HSE06 run on C8H8O4Zn [P-1] finished: computed band-gap energy = 5.64 eV
HSE06 run on Pt4Ti3As4 [I-42m, tetragonal] finished: computed band-gap energy = 1.39 eV
HSE06 run on γ-GeTe [Pnma, orthorhombic] finished: computed band-gap energy = 0.58 eV; vs measured: GeTe (amorphous): optical gap = 0.5 eV (300 K, photon energy where absorption coefficient is 100 cm-1, optical absorption)
HSE06 run on Cu2BaO4 [I41/a, tetragonal] finished: computed band-gap energy = 2.23 eV
HSE06 run on NiLaPH2 [P63/mmc, hexagonal] finished: computed band-gap energy = 0.00 eV
GW (G0W0 from r2SCAN) run on Pd2La2O5 [P42/m, tetragonal] finished: computed band-gap energy = 2.67 eV
r²SCAN run on Np2RbF8 [C2/m, monoclinic] finished: computed band-gap energy = 0.00 eV
HSE06 run on Li4Ni3Fe(PO4)4 [Pm] finished: computed band-gap energy = 3.25 eV
HSE06 run on Ba3LaInSe6 [R-3c] finished: computed band-gap energy = 2.46 eV
HSE06 run on Ag2Ba6S [P21/c, monoclinic] finished: computed band-gap energy = 0.00 eV
HSE06 run on C2O2Cl4 [P21/c, monoclinic] finished: computed band-gap energy = 6.33 eV
HSE06 run on VFe3Li2O8 [R-3m, rhombohedral] finished: computed band-gap energy = 2.28 eV
HSE06 run on C16H16O14U [P-1, triclinic] finished: computed band-gap energy = 2.90 eV
r²SCAN run on InRuMg2 [Immm, orthorhombic] finished: computed band-gap energy = 0.00 eV
HSE06 run on Co3Li4OF11 [P1, triclinic] finished: computed band-gap energy = 3.35 eV
HSE06 run on Pd4SbP [Cmc21] finished: computed band-gap energy = 0.00 eV